1. Al₄HfZrO₁₀ [Amm2, no. 38]: DFT-PBE harmonic mean of the directional hole effective masses 1.127 m_0
2. In₄GaP₄As [Cm, no. 8]: PBE+D3(BJ) electron effective mass 0.06 m_0
3. C54 TiGe₂(100) slab, 3.7 Å slab: PBE+rVV10L (remark: doubtful: it includes the strain energy of another functional's geometry) surface energy per unit area 1.6 J m⁻²
4. As₂Sb₂SeTe₅ [Pm, no. 6], 2D sheet, layer count 2: PBE+D3(BJ) mean NN distance 2.849 Å, thickness t measured between outermost atomic centres 16.91 Å, average spacing between neighboring layers 9.728 Å
5. Rh₂O₃(0001) slab [R-3c, no. 167], 9.3 Å slab: DFT-PBE ionization potential (IP) 5.0 eV
6. VTiTaC₃ [I4mm, no. 107]: DFT-PBEsol mean atomic volume 10 A^3/atom
7. BeGeAs₂ [R3m, no. 160]: DFT (LDA) (remark: without LO-TO splitting) maximum zone-center phonon frequency (no LO-TO splitting) 537 cm-1
8. hexagonal La₂O₃ [P-3m1, no. 164]: r2SCAN+D3(BJ)-ATM heat of formation -3.7 eV/atom; vs experimental value: formation enthalpy -1795 kJ/mol
9. InGa2AlAs4 [Pm], neutral As vacancy (next to 3 Ga and 1 In), 32-atom cell, from the pure elements: PET-OMat-S (machine-learned potential) E_form 2.3 eV
10. B₂NP [P3m1, no. 156], neutral B vacancy defect (Vac_B) (3-fold site), 36-atom supercell: DFT-PBE theoretical widest DOS gap near the Fermi level EF 0.211 eV, theoretical HOMO-LUMO energy gap ΔEHL 0.000 eV
11. cubic LiI(110) slab, 10.5 Å slab: DFT (LDA) electron affinity (EA) 2.4 eV; vs experimental value: LiI (Fm-3m): electron affinity 1.4 eV
12. LaPd₂AsP [I4mm, no. 107]: DFT-PBE density of electronic states g(E) within roughly 0.4 eV on either side of the Fermi level 0.323 states/eV per atom
13. ordered Mg₀.₅Zn₀.₅O(11-20) slab [R-3m, no. 166], 4.6 Å slab: PBE0@PBE ionization potential (IP) 6.1 eV
14. WTiC₂ [R-3m, no. 166]: DFT-PBEsol (remark: doubtful: it includes the strain energy of another functional's geometry) heat of formation -0.6 eV/atom
15. Na₂SbNbO₆ [Fm-3m, no. 225]: SevenNet-0 (machine-learned potential) mean atomic volume 13 A^3/atom
16. SnSiGe2 [P-4m2]: DFT (LDA) density of electronic states g(E) within roughly 0.4 eV on either side of the Fermi level 0.062 states/eV per atom, arithmetic mean of the Voigt and Reuss shear moduli 46.88 GPa, Hill Young's modulus EH 114.6 GPa, E_mix (ref. SiGe and SnGe, both F-43m) 39.51 meV/atom, Voigt-Reuss-Hill Poisson ratio ν_VRH 0.222, longitudinal acoustic velocity (polycrystalline average) 5.062 km s⁻¹